TiSi₂C₃ (P3m1), Si_C⁰ defect (next to 1 Si and 3 Ti), 54-atom cell, from the pure elements
functional: DFT-PBEsol
formation enthalpy: 3.6 eV

Cu₆InGa (P-6m2), In_Cu⁰ defect (site 2 of 2), 24-atom cell, from the pure elements
functional: MACE-MPA-0 (machine-learned potential)
formation enthalpy: 0.8 eV